acidic Al–Sb hydrolysis (cluster: Al(OH)2(H2O)-SbH2, model for: AlSb, etchant: aq. H3O⁺), extra explicit H2O: 3, etchant: 1 mol/L, reaction type: hydrolysis / ωB97M-V/SMD//B3LYP-D4 (remark: this method missed its lab check; the change with temperature is unreliable; the metal has fewer neighbors than in many solids, so may react far more easily than its film; the metal may hold too few waters; ωB97M-V's barriers on metals are below measured ones) / overall free-energy barrier ΔG‡ (80 °C, largest climb from the reactants or any earlier minimum) 37.4 kJ mol⁻¹ / lg(k/s⁻¹) per bond from Eyring theory at 80 °C and c(etchant) = 1 mol/L 7.3 / overall free-energy barrier ΔG‡ (160 °C, largest climb from the reactants or any earlier minimum) 55.5 kJ mol⁻¹ / lg(k/s⁻¹) per bond from Eyring theory at 160 °C and c(etchant) = 1 mol/L 6.3
the aqueous cleavage of the Si-Br bond of Si(SiH3)3-Br (a cluster model of silicon after a halogen's etch) by water, 3 further explicit waters, in pure water, associative path / ωB97M-V/SMD//B3LYP-D4 (remark: this method missed its lab check; the change with temperature is unreliable; rough, as its top isn't a saddle) / overall free-energy barrier ΔG‡ (80 °C, largest climb from the reactants or any earlier minimum) 29.1 kJ mol⁻¹ / decadic logarithm of the Eyring–Polanyi rate per bond in s⁻¹ at 80 °C in neat water 8.6 / overall free-energy barrier ΔG‡ (160 °C, largest climb from the reactants or any earlier minimum) 39.4 kJ mol⁻¹ / decadic logarithm of the Eyring–Polanyi rate per bond in s⁻¹ at 160 °C in neat water 8.2
aqueous cleavage of the P-O bond of PO(OH)2-OPO(OH)2 (a cluster model of phosphosilicate glass) by HF with H3O⁺, microsolvated by 3 additional H2O, c(preassociated etchant) = 1 mol/L, associative path / ωB97M-V/SMD//B3LYP-D4 (remark: this method missed its lab check; the change with temperature is unreliable) / overall free-energy barrier ΔG‡ (80 °C, largest climb from the reactants or any earlier minimum) 77.9 kJ mol⁻¹ / log10 of the per-bond transition state theory rate in s⁻¹ at 80 °C with 1 M preformed etchant complex 1.3
acidic Si–O hydrolysis (cluster: Si(OSiH3)(OH)2-OSiH3, model for: SiO2, etchant: aq. H3O⁺), extra explicit waters: 3, etchant: 1 M, mechanism: associative / ωB97M-V/SMD//B3LYP-D4 (remark: this method missed its lab check; the change with temperature is unreliable; probably too high, as the hydronium must stay beside the bond) / overall free-energy barrier ΔG‡ (80 °C, largest climb from the reactants or any earlier minimum) 98.9 kJ mol⁻¹ / lg(k/s⁻¹) per bond from Eyring theory at 80 °C and c(etchant) = 1 mol/L -1.8 / overall free-energy barrier ΔG‡ (160 °C, largest climb from the reactants or any earlier minimum) 116.1 kJ mol⁻¹ / lg(k/s⁻¹) per bond from Eyring theory at 160 °C and c(etchant) = 1 mol/L -1.0
Ge–Si bond cleavage in Ge(SiH3)(OH)2-SiH3 (a cluster model of SiGe) by HF2⁻ in aqueous solution, extra explicit waters: 2, etchant: 1 M, mechanism: associative / ωB97M-V/SMD//B3LYP-D4 (remark: this method missed its lab check; the change with temperature is unreliable; ωB97M-V's barriers for Ge and SiGe are far above those from measured etch rates) / overall free-energy barrier ΔG‡ (80 °C, largest climb from the reactants or any earlier minimum) 140.5 kJ mol⁻¹ / lg(k/s⁻¹) per bond from Eyring theory at 80 °C and c(etchant) = 1 mol/L -7.9
aqueous Si–O hydrolysis (cluster: Si(OSiH3)3-OSiH3, model for: SiO2, reagent: H2O, assisting species: H3PO4), 3 additional explicit water molecules, 1 M etchant, direct pathway without adduct formation / ωB97M-V/SMD//B3LYP-D4 (remark: this method missed its lab check; the change with temperature is unreliable) / overall free-energy barrier ΔG‡ (80 °C, largest climb from the reactants or any earlier minimum) 112.7 kJ mol⁻¹ / lg(k/s⁻¹) per bond from Eyring theory at 80 °C and c(etchant) = 1 mol/L -3.8 / overall free-energy barrier ΔG‡ (160 °C, largest climb from the reactants or any earlier minimum) 132.2 kJ mol⁻¹ / lg(k/s⁻¹) per bond from Eyring theory at 160 °C and c(etchant) = 1 mol/L -3.0
hydrolysis of the Si-Si bond in SiH2F-SiH3 (a cluster model of silicon) in aqueous solution, microsolvated by 3 additional waters, in pure water, associative channel / ωB97M-V/SMD//B3LYP-D4 (remark: this method missed its lab check; the change with temperature is unreliable; the vibrations don't confirm a saddle) / overall free-energy barrier ΔG‡ (80 °C, largest climb from the reactants or any earlier minimum) 100.2 kJ mol⁻¹ / decadic logarithm of the Eyring–Polanyi rate per bond in s⁻¹ at 80 °C in neat water -1.9 / overall free-energy barrier ΔG‡ (160 °C, largest climb from the reactants or any earlier minimum) 112.6 kJ mol⁻¹ / decadic logarithm of the Eyring–Polanyi rate per bond in s⁻¹ at 160 °C in neat water -0.6
the aqueous cleavage of the Ge-O bond of Ge(OH)2F-OGe(OH)3 (a cluster model of GeO2) by OH⁻, 3 further explicit waters, etchant at 1 mol/L, associative path / ωB97M-V/SMD//B3LYP-D4 (remark: this method missed its lab check; the change with temperature is unreliable) / overall free-energy barrier ΔG‡ (80 °C, largest climb from the reactants or any earlier minimum) 58.7 kJ mol⁻¹ / lg(k/s⁻¹) per bond from Eyring theory at 80 °C and c(etchant) = 1 mol/L 4.2
aqueous cleavage of the Si-O bond of Si(OH)2-O in the ring Si(OH)2O(Si(OH)2O)3 (a cluster model of SiO2) by water, microsolvated by 3 additional waters, in pure water, associative channel / ωB97M-V/SMD//B3LYP-D4 (remark: this method missed its lab check; the change with temperature is unreliable) / overall free-energy barrier ΔG‡ (80 °C, largest climb from the reactants or any earlier minimum) 84.9 kJ mol⁻¹ / decadic logarithm of the Eyring–Polanyi rate per bond in s⁻¹ at 80 °C in neat water 0.3 / overall free-energy barrier ΔG‡ (160 °C, largest climb from the reactants or any earlier minimum) 100.9 kJ mol⁻¹ / decadic logarithm of the Eyring–Polanyi rate per bond in s⁻¹ at 160 °C in neat water 0.8
aqueous cleavage of the Ga-O bond of Ga(OH)2(H2O)-OZn(OH)(H2O)2 (a cluster model of an oxide of In, Ga, Zn or Sn, such as IGZO or ITO) by H2O2 (keeping its O-O bond), with 3 extra explicit water molecules and 1 M etchant, route where the new group first attaches to the metal / ωB97M-V/SMD//B3LYP-D4 (remark: this method missed its lab check; the change with temperature is unreliable; the metal has fewer neighbors than in many solids, so may react far more easily than its film; the metal may hold too few waters; ωB97M-V's barriers on metals are below measured ones; forms with a further bridge, which can be much lower, were left out) / overall free-energy barrier ΔG‡ (80 °C, largest climb from the reactants or any earlier minimum) 55.2 kJ mol⁻¹ / lg(k/s⁻¹) per bond from Eyring theory at 80 °C and c(etchant) = 1 mol/L 4.7
Si–H bond breaking by F⁻ attack on Si(GeH3)(OH)2-H in water (cluster model for SiGe), extra explicit waters: 3, etchant: 1 M, mechanism: associative / ωB97M-V/SMD//B3LYP-D4 (remark: this method missed its lab check; the change with temperature is unreliable) / overall free-energy barrier ΔG‡ (80 °C, largest climb from the reactants or any earlier minimum) 80.3 kJ mol⁻¹ / lg(k/s⁻¹) per bond from Eyring theory at 80 °C and c(etchant) = 1 mol/L 1.0
F⁻-induced Si–O bond scission in the SiO2 model cluster Si(OH)3-OSi(OH)3 in water, extra explicit waters: 2, etchant: 1 M, mechanism: associative / ωB97M-V/SMD//B3LYP-D4 (remark: this method missed its lab check; the change with temperature is unreliable) / overall free-energy barrier ΔG‡ (80 °C, largest climb from the reactants or any earlier minimum) 55.8 kJ mol⁻¹ / lg(k/s⁻¹) per bond from Eyring theory at 80 °C and c(etchant) = 1 mol/L 4.6